Relaxed structures from a DFT study of C on As's site at the As core of the 90° Shockley partial in BAs (F-43m)

They can include metastable forms and reference structures, such as a clean host or a free molecule. Learned potentials proposed many of the starting structures, and made any amorphous part.

The defect in the dipole's cell (As287B288C, charge +1), relaxed in r2SCAN:
576
Lattice="16.5858 -16.6472 0.0114 18.557 16.6472 -0.0169 0 0 13.5337" pbc="T T T"
As 17.323 -14.206 0.023
B 19.24 -13.497 0.024
As 13.28 -11.448 0.016
As 19.15 -11.423 0.017
B 15.233 -10.742 0.018
B 21.07 -10.703 0.011
As 9.282 -8.681 0.018
As 15.2 -8.656 0.014
As 21.043 -8.648 0.008
B 17.159 -7.968 0.013
As 17.181 -5.888 0.013
As 22.993 -5.915 0.002
B 24.933 -5.26 0.012
B 7.259 -5.172 0.011
B 13.264 -5.175 0.009
B 19.144 -5.204 0.01
As 7.19 -3.078 0.003
As 13.346 -3.085 0.01
As 19.233 -3.128 0.011
B 21.205 -2.453 0
B 3.21 -2.431 0.024
B 15.36 -2.414 0.01
As 15.58 -0.336 0.023
B 0.98 0.352 0.031
B 17.564 0.35 0.005
As 17.798 2.425 0.009
As 29.989 2.354 0.006
As 6.491 2.49 0.007
As 12.068 2.556 0.022
B 25.825 3.012 0.035
B 19.787 3.115 0.006
B 31.928 3.117 0.008
B 14.004 3.182 0.009
As 25.849 5.13 0.019
As 14.078 5.236 0.007
As 19.893 5.193 0.007
B 27.839 5.842 0.005
B 16.023 5.904 0.005
B 21.876 5.872 0.009
As 16.053 7.967 0.005
As 21.908 7.96 0.007
B 12.179 8.683 -0.007
B 17.995 8.658 0.003
B 23.877 8.651 0.012
As 12.157 10.744 -0.005
As 17.972 10.732 0.001
As 23.86 10.751 0.004
B 14.098 11.373 0.002
B 19.912 11.43 0.002
As 19.826 13.509 0
As 2.982 -0.338 0.064
B 6.742 0.394 0.079
As 27.222 -0.66 0.349
B 11.609 0.57 0.295
B 9.952 0.564 0.992
As 29.479 -0.574 1.536
As 9.326 2.542 1.528
As 10.306 -3.006 1.591
B 7.365 5.967 1.644
As 14.399 -14.22 1.708
B 16.33 -13.505 1.713
As 16.232 -11.429 1.709
As 22.039 -11.397 1.694
B 12.253 -10.787 1.707
B 18.17 -10.733 1.707
As 12.235 -8.673 1.7
As 18.137 -8.658 1.703
As 23.933 -8.648 1.678
B 8.291 -7.967 1.71
B 14.21 -7.971 1.707
B 20.08 -7.963 1.701
B 25.877 -8.001 1.694
As 25.877 -5.973 1.699
As 14.231 -5.873 1.707
As 20.1 -5.896 1.7
As 8.291 -5.84 1.698
B 16.213 -5.194 1.706
B 22.052 -5.221 1.694
B 10.281 -5.126 1.652
As 27.799 -3.305 1.721
As 22.145 -3.155 1.683
As 4.239 -3.104 1.718
As 16.301 -3.111 1.71
B 29.7 -2.6 1.695
B 24.115 -2.501 1.685
B 6.199 -2.367 1.729
B 12.388 -2.353 1.684
B 18.292 -2.428 1.701
As 18.489 -0.352 1.692
As 24.252 -0.42 1.673
B 20.491 0.338 1.667
B 33.218 0.339 1.677
B 14.698 0.366 1.727
As 14.904 2.446 1.702
As 20.749 2.408 1.69
As 3.637 2.454 1.709
B 28.87 2.968 1.697
B 16.867 3.125 1.702
B 22.785 3.069 1.691
B 5.519 3.193 1.689
B 11.181 3.307 1.683
As 28.827 5.111 1.693
As 16.969 5.2 1.698
As 22.862 5.163 1.697
As 11.204 5.314 1.69
B 24.861 5.829 1.718
B 18.931 5.889 1.698
B 13.14 5.95 1.691
As 13.15 7.997 1.691
As 18.967 7.967 1.696
As 24.879 7.951 1.704
B 15.09 8.657 1.696
B 20.926 8.659 1.697
As 15.067 10.711 1.694
As 20.908 10.745 1.695
B 16.988 11.416 1.691
B 22.864 11.453 1.697
As 16.887 13.485 1.672
B 18.81 14.195 1.683
As 18.605 16.289 1.693
B 27.812 -5.324 1.752
As 12.733 -0.279 1.768
B 3.96 0.374 1.768
As 26.747 2.284 1.76
As 6.028 -0.268 1.866
B 26.213 0.238 1.901
As 9.848 -0.234 3.026
B 8.352 3.275 3.25
B 9.403 -2.3 3.292
As 32.271 -0.388 3.341
B 23.317 0.294 3.338
B 30.232 0.298 3.308
As 8.329 5.299 3.316
As 17.326 -14.206 3.405
B 19.241 -13.494 3.408
As 13.277 -11.452 3.397
As 19.148 -11.425 3.399
B 15.232 -10.746 3.398
B 21.071 -10.722 3.392
As 9.28 -8.688 3.399
As 15.202 -8.66 3.396
As 21.038 -8.664 3.39
B 11.249 -7.957 3.387
B 17.16 -7.97 3.395
B 22.971 -7.983 3.377
As 17.184 -5.89 3.394
As 22.977 -5.942 3.385
As 11.258 -5.835 3.37
B 24.921 -5.321 3.388
B 13.253 -5.16 3.399
B 19.147 -5.204 3.391
B 7.309 -5.113 3.399
As 24.941 -3.303 3.389
As 30.633 -3.215 3.405
As 13.314 -3.062 3.408
As 19.24 -3.13 3.386
As 7.295 -2.975 3.393
B 21.211 -2.45 3.378
B 3.191 -2.436 3.399
B 15.346 -2.407 3.406
As 21.364 -0.374 3.368
As 2.965 -0.342 3.414
As 15.561 -0.33 3.441
B 0.988 0.353 3.39
B 11.791 0.397 3.443
B 17.572 0.351 3.41
As 17.804 2.426 3.393
As 23.722 2.353 3.41
As 29.962 2.374 3.373
As 12.03 2.486 3.372
As 6.468 2.555 3.395
B 13.978 3.148 3.389
B 19.796 3.112 3.386
B 31.921 3.111 3.376
As 25.847 5.112 3.43
As 14.064 5.219 3.385
As 19.898 5.193 3.388
B 27.84 5.829 3.394
B 16.015 5.89 3.388
B 21.883 5.873 3.388
B 10.252 5.969 3.376
As 10.251 7.995 3.386
As 16.047 7.956 3.386
As 21.916 7.968 3.387
B 12.196 8.64 3.4
B 17.99 8.653 3.386
B 23.892 8.668 3.392
As 12.186 10.672 3.418
As 17.969 10.728 3.383
As 23.886 10.783 3.386
B 14.103 11.377 3.396
B 19.907 11.425 3.384
As 19.815 13.502 3.377
B 15.93 14.174 3.375
B 26.838 -2.607 3.474
B 25.821 2.984 3.467
B 6.92 0.559 3.692
As 26.526 -0.608 3.795
B 8.566 0.552 4.401
As 24.241 -0.571 4.925
As 9.192 2.522 4.929
As 10.293 -3.005 5.04
B 33.218 0.341 5.045
B 7.371 5.954 5.032
As 14.387 -14.221 5.089
B 16.323 -13.51 5.096
As 16.228 -11.433 5.093
As 22.035 -11.389 5.092
B 12.278 -10.755 5.089
B 18.167 -10.737 5.091
As 12.25 -8.656 5.08
As 18.132 -8.663 5.088
As 23.936 -8.652 5.066
B 8.29 -7.973 5.091
B 14.219 -7.962 5.086
B 20.074 -7.973 5.083
B 25.875 -7.988 5.088
As 25.876 -5.957 5.097
As 14.239 -5.871 5.084
As 20.091 -5.91 5.084
As 8.29 -5.848 5.086
B 27.813 -5.31 5.123
B 16.221 -5.194 5.086
B 22.037 -5.244 5.078
B 10.274 -5.128 5.067
As 22.098 -3.193 5.078
As 4.215 -3.122 5.086
As 16.316 -3.114 5.087
B 24.039 -2.584 5.074
B 29.662 -2.516 5.086
B 6.156 -2.37 5.083
B 18.31 -2.427 5.084
B 12.34 -2.348 5.12
As 18.506 -0.351 5.092
As 29.481 -0.421 5.051
B 20.488 0.341 5.073
B 3.84 0.369 5.123
B 14.581 0.375 5.145
As 14.888 2.448 5.091
As 20.74 2.413 5.083
As 3.632 2.46 5.09
B 16.862 3.121 5.083
B 22.759 3.088 5.084
B 28.952 3.076 5.095
B 5.522 3.212 5.092
B 11.13 3.177 5.059
As 11.177 5.239 5.064
As 16.966 5.198 5.081
As 22.853 5.173 5.084
As 28.876 5.166 5.083
B 24.852 5.843 5.101
B 13.123 5.902 5.081
B 18.93 5.885 5.079
As 13.147 7.953 5.088
As 18.965 7.964 5.079
As 24.875 7.956 5.087
B 15.087 8.635 5.079
B 20.924 8.653 5.079
As 15.072 10.691 5.078
As 20.904 10.739 5.076
B 16.992 11.413 5.075
B 22.857 11.441 5.076
As 16.917 13.487 5.07
B 18.832 14.196 5.073
As 18.625 16.29 5.06
As 27.8 -3.28 5.157
As 5.794 -0.287 5.173
As 12.502 -0.256 5.241
As 26.987 2.332 5.164
B 27.532 0.29 5.324
As 8.672 -0.266 6.406
B 9.139 -2.331 6.666
As 21.448 -0.382 6.733
As 32.353 -0.381 6.747
B 23.502 0.294 6.708
B 30.413 0.296 6.713
As 23.761 2.363 6.749
B 8.348 3.255 6.661
As 8.321 5.284 6.719
As 17.322 -14.206 6.792
B 19.239 -13.498 6.792
As 13.282 -11.445 6.785
As 19.15 -11.423 6.784
B 15.235 -10.74 6.786
B 21.07 -10.705 6.779
As 9.282 -8.683 6.785
As 15.202 -8.655 6.781
As 21.042 -8.649 6.777
B 11.254 -7.966 6.769
B 17.161 -7.967 6.781
B 22.98 -7.964 6.762
As 11.272 -5.855 6.751
As 17.183 -5.886 6.78
As 22.993 -5.915 6.773
B 24.94 -5.263 6.791
B 7.258 -5.173 6.777
B 13.264 -5.175 6.775
B 19.148 -5.203 6.777
As 24.98 -3.212 6.806
As 30.636 -3.231 6.763
As 7.189 -3.078 6.77
As 13.346 -3.085 6.776
As 19.243 -3.127 6.781
B 21.223 -2.453 6.777
B 3.207 -2.432 6.795
B 15.361 -2.414 6.776
As 2.981 -0.339 6.833
As 15.58 -0.336 6.789
B 0.98 0.351 6.801
B 6.74 0.392 6.846
B 17.566 0.35 6.771
As 17.799 2.425 6.776
As 29.993 2.367 6.784
As 6.49 2.487 6.775
As 12.068 2.556 6.79
B 25.831 2.994 6.81
B 19.789 3.114 6.773
B 31.934 3.122 6.778
B 14.003 3.183 6.778
As 25.853 5.12 6.787
As 14.077 5.238 6.78
As 19.894 5.192 6.773
B 27.84 5.838 6.773
B 10.251 5.947 6.753
B 16.023 5.903 6.773
B 21.877 5.87 6.776
As 10.252 7.98 6.762
As 16.052 7.965 6.775
As 21.908 7.959 6.773
B 12.192 8.641 6.782
B 23.877 8.65 6.777
B 17.994 8.659 6.771
As 12.18 10.68 6.801
As 17.973 10.733 6.77
As 23.86 10.75 6.77
B 14.106 11.367 6.762
B 19.912 11.43 6.77
As 19.824 13.508 6.773
B 15.935 14.172 6.76
B 26.918 -2.596 6.907
B 11.608 0.57 7.062
As 27.222 -0.604 7.186
B 9.951 0.564 7.76
As 29.494 -0.574 8.306
As 9.326 2.542 8.296
As 23.934 -8.646 8.448
B 10.281 -5.126 8.418
As 10.306 -3.006 8.357
B 12.388 -2.353 8.45
B 20.494 0.338 8.436
B 7.365 5.968 8.412
As 14.4 -14.22 8.481
B 16.33 -13.505 8.483
As 16.232 -11.429 8.477
As 22.039 -11.396 8.462
B 12.253 -10.787 8.475
B 18.171 -10.733 8.475
As 12.235 -8.672 8.467
As 18.137 -8.657 8.471
B 8.291 -7.967 8.477
B 14.21 -7.97 8.474
B 20.081 -7.962 8.47
B 25.878 -7.999 8.465
As 25.88 -5.97 8.48
As 14.231 -5.873 8.473
As 20.102 -5.895 8.469
As 8.291 -5.84 8.464
B 27.815 -5.317 8.525
B 16.214 -5.194 8.472
B 22.053 -5.219 8.468
As 22.148 -3.153 8.482
As 4.239 -3.104 8.486
As 16.301 -3.11 8.475
B 29.702 -2.601 8.463
B 24.118 -2.498 8.512
B 6.199 -2.367 8.496
B 18.292 -2.428 8.468
As 18.491 -0.352 8.459
As 24.262 -0.419 8.461
As 12.733 -0.279 8.535
B 33.219 0.339 8.456
B 3.96 0.374 8.536
B 14.698 0.366 8.493
As 14.904 2.446 8.47
As 20.75 2.408 8.458
As 3.638 2.454 8.477
B 28.87 2.969 8.477
B 16.867 3.125 8.468
B 22.786 3.069 8.461
B 5.52 3.194 8.456
B 11.181 3.306 8.452
As 28.827 5.112 8.465
As 16.969 5.2 8.465
As 22.862 5.162 8.464
As 11.204 5.314 8.462
B 24.862 5.829 8.484
B 13.14 5.949 8.471
B 18.931 5.889 8.464
As 13.151 7.996 8.485
As 18.967 7.967 8.464
As 24.879 7.951 8.469
B 15.09 8.657 8.465
B 20.926 8.659 8.464
As 15.067 10.712 8.467
As 20.908 10.745 8.463
B 16.988 11.416 8.462
B 22.864 11.453 8.464
As 16.887 13.485 8.469
B 18.809 14.195 8.467
As 18.606 16.289 8.467
As 27.803 -3.295 8.638
As 6.027 -0.268 8.634
As 26.746 2.286 8.558
B 26.218 0.236 8.742
As 9.849 -0.234 9.794
B 8.353 3.279 10.018
B 22.973 -7.978 10.146
As 11.258 -5.834 10.136
B 9.403 -2.3 10.058
As 21.364 -0.373 10.139
As 32.256 -0.39 10.116
B 23.319 0.295 10.117
B 30.212 0.282 10.093
As 12.03 2.486 10.14
B 31.917 3.108 10.147
As 8.332 5.305 10.084
B 10.254 5.978 10.146
As 17.327 -14.205 10.173
B 19.242 -13.493 10.175
As 13.276 -11.454 10.165
As 19.149 -11.424 10.167
B 15.231 -10.747 10.166
B 21.072 -10.72 10.16
As 9.28 -8.685 10.166
As 15.2 -8.661 10.163
As 21.04 -8.662 10.159
B 11.249 -7.955 10.154
B 17.159 -7.971 10.162
As 17.182 -5.891 10.161
As 22.979 -5.94 10.156
B 24.916 -5.318 10.168
B 13.253 -5.16 10.165
B 19.144 -5.204 10.159
B 7.309 -5.113 10.166
As 25.001 -3.308 10.211
As 30.564 -3.219 10.212
As 13.314 -3.061 10.174
As 19.232 -3.13 10.156
As 7.296 -2.974 10.16
B 3.193 -2.435 10.169
B 15.344 -2.407 10.171
B 21.196 -2.449 10.156
As 2.966 -0.341 10.183
As 15.56 -0.33 10.207
B 0.99 0.354 10.16
B 11.791 0.396 10.21
B 17.571 0.351 10.176
As 17.804 2.426 10.159
As 23.721 2.357 10.183
As 29.957 2.365 10.152
As 6.469 2.557 10.162
B 25.816 3.004 10.246
B 13.978 3.146 10.158
B 19.795 3.113 10.153
As 25.844 5.123 10.199
As 14.065 5.217 10.157
As 19.898 5.194 10.154
B 27.839 5.835 10.163
B 16.015 5.891 10.156
B 21.883 5.875 10.154
As 10.255 8.007 10.159
As 16.047 7.958 10.156
As 21.917 7.969 10.153
B 12.184 8.682 10.188
B 17.991 8.653 10.155
B 23.892 8.67 10.158
As 12.165 10.737 10.228
As 17.968 10.728 10.153
As 23.887 10.783 10.152
B 14.096 11.382 10.157
B 19.907 11.425 10.152
As 19.818 13.502 10.15
B 15.884 14.173 10.169
B 6.921 0.561 10.459
B 26.977 -2.719 10.565
As 26.548 -0.663 10.631
B 8.568 0.554 11.167
As 24.239 -0.584 11.699
As 9.193 2.524 11.696
As 12.25 -8.655 11.847
As 23.953 -8.627 11.834
B 22.03 -5.246 11.845
B 10.275 -5.127 11.834
As 22.088 -3.197 11.845
As 10.294 -3.004 11.807
B 24.022 -2.596 11.844
B 6.159 -2.369 11.85
As 29.42 -0.473 11.815
B 20.481 0.344 11.839
B 33.211 0.341 11.812
As 20.737 2.416 11.85
B 16.862 3.121 11.849
B 11.131 3.18 11.826
As 11.178 5.242 11.831
As 16.967 5.198 11.848
B 13.121 5.91 11.848
B 18.931 5.885 11.846
B 7.38 5.971 11.799
As 18.966 7.964 11.845
B 15.085 8.641 11.846
B 20.925 8.653 11.846
As 15.063 10.698 11.845
As 20.904 10.738 11.843
B 16.986 11.414 11.842
B 22.858 11.441 11.843
As 16.901 13.488 11.838
B 18.822 14.197 11.84
As 18.62 16.291 11.827
As 14.387 -14.222 11.857
B 16.323 -13.51 11.862
As 16.227 -11.434 11.86
As 22.042 -11.38 11.859
B 12.277 -10.752 11.856
B 18.166 -10.738 11.858
As 18.131 -8.664 11.855
B 8.289 -7.97 11.859
B 14.218 -7.961 11.853
B 20.072 -7.974 11.85
B 25.899 -7.943 11.855
As 14.238 -5.871 11.851
As 20.088 -5.912 11.851
As 25.918 -5.892 11.865
As 8.291 -5.846 11.853
B 16.219 -5.194 11.853
B 27.804 -4.967 11.9
C 27.793 -3.27 11.928
As 4.219 -3.121 11.853
As 16.311 -3.114 11.854
B 29.337 -2.651 11.867
B 18.299 -2.427 11.851
B 12.34 -2.348 11.886
As 18.502 -0.351 11.858
As 5.796 -0.285 11.94
B 3.843 0.372 11.89
B 14.581 0.372 11.912
As 14.889 2.445 11.858
As 26.979 2.352 11.932
As 3.636 2.464 11.857
B 22.754 3.093 11.851
B 28.947 3.084 11.862
B 5.527 3.218 11.858
As 22.852 5.177 11.851
As 28.877 5.171 11.85
B 24.848 5.852 11.868
As 13.142 7.966 11.855
As 24.874 7.962 11.854
As 12.502 -0.257 12.008
B 27.519 0.332 12.097
As 8.673 -0.265 13.173
B 27.05 -2.716 13.361
B 9.14 -2.33 13.433
B 8.35 3.259 13.427
B 11.254 -7.965 13.536
B 22.98 -7.961 13.527
As 11.272 -5.854 13.519
As 25.032 -3.217 13.521
As 30.568 -3.235 13.497
As 21.439 -0.381 13.496
As 32.336 -0.384 13.505
B 23.49 0.295 13.463
B 30.392 0.272 13.46
As 23.758 2.365 13.511
As 8.324 5.289 13.484
B 10.253 5.955 13.517
As 10.254 7.991 13.522
B 15.888 14.171 13.503
